DFT results

crystal & space group & theory & mean atomic volume [Å³ per atom] \\
\hline
Ba2InSbO6 & Fm-3m & r²SCAN & 14.2 \\